First-principles data

- HfSiO₄ with an amorphous structure, reaction Hf-O + NH3 → Hf-NH2 + H-O of one molecule with one Hf-O bond, for one 1.93 Å Hf–O bond chosen for its low-energy transition state, attacked Hf coordinated by 6 O, leaving O by 2 Hf, Hf–O–Hf angle 144°: transition-state theory on r2SCAN+rVV10 (remark: not checked against measurements; a learned potential made the glass; other bonds change too; may be several orders of magnitude too high; the search is unsure in glasses with a metal; includes the molecule's move from another atom, where it may react more easily; the attacked bond doesn't fully break; no tunnelling or back reaction) log10(k/s⁻¹) at 25 °C, with the molecule already next to the bond 7.7
- diamond cubic Si, Al_Si-Cᵢ associate, charge state 0, C_2v symmetry: DFT (r2SCAN) ⟨d(C–Si)⟩ (defect C, 2 neighbors, 64-site cell, 1 k-point) 1.809 Å, Al-C bond distance at the defect in the 64-site cell with one k-point 1.879 Å, total spin moment m_spin 1 μ_B
- wurtzite GaN, point defect Cd_Ga: r2SCAN with HSE06 band edges (remark: may be too deep; the host's gap may be too narrow; this method missed its lab check) (0/−) acceptor level above the valence band 0.79 eV, (0/−) acceptor level below the conduction band 2.42 eV; vs experiment: GaN (P63mc): defect level above the valence band = 550 meV (for Cd, acceptor); GaN (wurtzite, P63mc): defect level above the valence band = 0.55 eV (for Cd, acceptor, Ga site)
- gas-phase dissociation In(C5Me5) → In + C5Me5: ωB97M-V//ωB97X-D3(BJ) (remark: not checked against measurements) bond dissociation energy at 0 K 2.83 eV
- disordered RuO2 layer on Ru(0001), with 3.8 OH per nm² (a model of ruthenium's native oxide), reaction O-H* + HfCl4 → O-HfCl3* + HCl at a full inhibitor layer of acetylacetone (enol) (bound by Hacac + OH* → C5H7O2* + H2O; 2.5 per nm²), 1.57 nm² cell, gas at 10 Pa: transition-state theory on r2SCAN+rVV10 (remark: not checked against measurements; from a constrained structure, not a true saddle; one patch of a glass that a learned potential made; the true top may be higher; with estimated vibrations) base-10 logarithm of the per-site net rate in s⁻¹ at 150 °C, assuming no competing reactions 4.0, base-10 logarithm of the per-site net rate in s⁻¹ at 250 °C, assuming no competing reactions 4.1, base-10 logarithm of the per-site net rate in s⁻¹ at 350 °C, assuming no competing reactions 4.1
- regular Si-Si bond with added NH near the interface of Si4O5N2 on Si(001), distance from interface 1 into the Si: 1.0 Å: DFT (r2SCAN) (remark: one site in one model; shallow levels aren't counted; a lower structure may be missing) stable charge q for EV ≤ EF ≤ EC of Si 0.00 e
- oxidative addition Co(CO)₃(g) + SiH₄(g) → CoH(SiH₃)(CO)₃(g): r2SCAN-D4//ωB97X-D3(BJ) (remark: the same calculation in ωB97M-V missed its lab check on transition metals' reaction enthalpies; the bond is only partly broken in the product) 298 K reaction enthalpy -69.2 kJ/mol
- gaseous WCl4F: ωB97M-V//ωB97X-D3(BJ) ground-state spin degeneracy 2S+1 2
- α-cristobalite SiO2(101) with 4.9 single silanols per nm², C atom (in C8H19HfN2; bonded to H, N, C and Hf) of the adsorbed product of the step O-Hf(NEt2)3* → O-Hf(NEt2)(NEtCHMe)* + HNEt2 (earlier: Hf(NEt2)4 binds at O-H and loses NEt2 as HNEt2), coverage 0.61 per nm²: r2SCAN ΔSCF on r2SCAN+rVV10 geometries (remark: not checked against measurements; the product may have lower forms) core-level C 1s binding-energy shift (relative to C bonded to 2 H, N and C in gaseous Hf(NEt2)4) -1.83 eV, initial-state part of the C 1s shift (relative to C bonded to 2 H, N and C in gaseous Hf(NEt2)4) -0.83 eV, final-state (screening) part of the C 1s shift (relative to C bonded to 2 H, N and C in gaseous Hf(NEt2)4) -1.00 eV
- saddle point for N migration into the Mo(110) surface, the most weakly bound atom of an adsorbed layer of 10.7 N atoms/nm² (6 per cell), with the others left on the surface, between its most stable site up to 2.15 Å deep and that 2.15 to 4.3 Å deep: rev-vdW-DF2 perpendicular height of nitrogen measured from the outermost atoms of the clean surface -2.62 Å, nearest-neighbor N–Mo distance 1.95 Å, shortest distance from this nitrogen atom to another nitrogen atom of the layer 4.18 Å, q_Bader(N) -1.34 e
- the reaction Hacac* → acac* + H* on Si-terminated MnP-type RhSi(011) (axes b < a < c), Hacac: acetylacetone (enol), acac: acetylacetonate: RPBE//rev-vdW-DF2 (remark: the barrier may be too low, as DFT didn't follow the whole path) activation energy (Ea) relative to the adsorbed reactant state 0.54 eV, energy of the activated complex relative to the reactant in the gas phase 0.40 eV
- the aqueous oxidation of the Ge-Si bond of GeH2(SiH3)-SiH3 (a cluster model of SiGe) by H2O2 with HCl, 3 further explicit waters, etchant at 1 mol/L, its parts already together, one-step oxidation: ωB97M-V/SMD//B3LYP-D4 (remark: this method missed its lab check; the change with temperature is unreliable; ωB97M-V's barriers for Ge and SiGe are far above those from measured etch rates) free energy of activation ΔG_act (80 °C, max. rise from reactants or any prior minimum) 150.3 kJ/mol, per-bond log10 TST rate (rate in s⁻¹) for 1 M preassociated etchant at T = 80 °C -9.4
- ferroelectric Pca2_1 Hf₀.₅Zr₀.₅O₂(111) film sandwiched between Ru(0001) electrodes under short-circuit conditions, 6 cation planes thick, ordered alloy, hcp Ru strained to fit the film, abrupt single-domain model, polarization counted from cubic fluorite, with 1 O removed for each outermost cation at its top interface, at the bottom electrode: TASK on r2SCAN+rVV10 geometries (remark: the same calculation in r2SCAN+rVV10 missed its lab check; includes any change in the interface's bonding) electron barrier with polarization pointing away from the electrode minus that with it pointing toward the electrode -0.26 eV
- gas-phase reaction GeCl3(NC4H8) → GeCl3 + NC4H8, NC4H8: pyrrolidino: r2SCAN-D4//PBE0-D3(BJ) (remark: not checked against measurements) BDE_298 262.8 kJ/mol
- free pair of neutral strontium and tungsten atoms, lowest potential curve found, separated-atom asymptote set to zero: scalar-relativistic CCSD(T) (remark: not checked against measurements) V(r = 0.6 Å) 1715.5 eV, V(r = 0.7 Å) 974.4 eV, V(r = 0.8 Å) 586.3 eV, V(r = 0.9 Å) 363.0 eV, V(r = 1 Å) 228.2 eV
- polar Pca2₁ phase of ZrO₂ with 12.5 cat.% In and 12.5 cat.% Nb, stress-free, Zr₂₄In₄Nb₄O₆₄ SQS supercell, one configuration: r2SCAN+rVV10 effective coordination number of In 6.5, average length of bonds to In 2.194 Å, effective coordination number of Zr 6.7, average length of bonds to Zr 2.143 Å, effective coordination number of Nb 6.3, average length of bonds to Nb 2.036 Å